Calculated properties

Q: What does PBEsol on rescaled r²SCAN geometries give for a free-standing 1.27 nm thick (10-10) film of TaN in P-6m2 (10 atomic layers, unlike faces with the top one Ta-terminated) (remark: not checked against measurements)?
A: The energy ΔE above the bulk crystalline phase (T = 0 K) is 0.317 eV per atom and the excess energy normalized by the nominal surface area at 0 K is 3.03 J m-2.